{"compound": "TaRu3", "space_group": "P63/mmc", "method": "r²SCAN", "magnetic moment per atom [Bohr magnetons per atom]": 0.00}
{"compound": "PtCuZn2", "space_group": "Pmmn", "method": "r²SCAN", "magnetic moment per atom [Bohr magnetons per atom]": 0.00}